Compound  Symmetry  Case  Theory  Workfunction [eV]  measured
trigonal hafnium zirconium nitride HfZrN(101̄0)  P3m1, No. 156  half a plane of Zr termination above Hf  r2SCAN  3.68  -
rhombohedral vanadium palladium carbide V₂PdC(0001)  R3̄m, No. 166  V termination above C  r2SCAN  4.70  -
BaNb4O6  P4/mmm  (001) surface, ending in BaO over 2 O  r2SCAN  1.08  -
Ag3TiSe4  P-43m  (100) surface, ending in 2 Se over Ag2Ti  r2SCAN+rVV10  6.15  -
Zr4GeSi  P4/mcc  (100) surface, ending in Ge over Zr  r2SCAN  4.57  -
cubic Laves phase HfFe₂(110)  -  Fe termination above HfFe  r2SCAN  3.97  -
YNiGa4  Cmcm  (010) surface, ending in Ga over Y  r2SCAN  4.27  -
alpha-IrSn₄(101̄1)  -  Sn termination above 2 Sn  r2SCAN  4.27  -
rhombohedral cobalt zinc silicide Co₄ZnSi₃(011̄2)  R3, No. 146  Zn termination above CoSi  r2SCAN  4.61  -
cubic intermetallic Nb₆RhPd(111)  Pm3̄, No. 200  3 Nb termination above Rh  r2SCAN  3.75  -
hexagonal intermetallic Zr₅Pt₃(101̄1)  P6₃/mcm, No. 193  Zr termination above Pt  r2SCAN  3.56  -
rhombohedral intermetallic GdNi₃(0001)  R3̄m, No. 166  Gd termination above 3 Ni  r2SCAN  2.35  -
Mo₆Fe₇ μ phase(0001)  -  3 Fe termination above Mo  r2SCAN  4.73  -
Th2NiB10  Pbam  (201) surface, ending in 2 B over B  r2SCAN  3.71  -
Ti₅Al₂C₃ MAX phase(011̄2)  -  half a plane of TiC termination above Al  r2SCAN  3.99  -
tetragonal erbium cobalt boride ErCo₂B₂(101)  I4/mmm, No. 139  B termination above Co  r2SCAN  4.93  -
tetragonal intermetallic CrMnAl(001)  I4mm, No. 107  Al termination above Mn  r2SCAN  4.04  -
trigonal cobalt aluminum silicide Co₂AlSi₂(101̄0)  P3̄m1, No. 164  Al termination above CoSi  r2SCAN  3.92  -
monoclinic FeSiB(010)  C2/m, No. 12  FeSiB termination above FeSiB  r2SCAN  4.83  -
Zr5Sb3P  P63/mcm  (0001) surface, ending in Zr2P over Zr3Sb3  r2SCAN  3.09  -
tetragonal calcium nickel oxide Ca₂NiO₄(001)  I4/mmm, No. 139  O termination above Ca  r2SCAN  4.56  -
YV6Sn6  P6/mmm  (10-10) surface, ending in 2 Sn over 4 V  r2SCAN  4.27  -
rock salt TiC(110)  Fm3̄m, No. 225  TiC termination above TiC  r2SCAN  3.94  work function = 3.7 eV ((110) face)
triclinic In₅SnSb₃Te(11̄1)  P1, No. 1  5 In termination above SnSb₃Te  r2SCAN+rVV10  3.35  -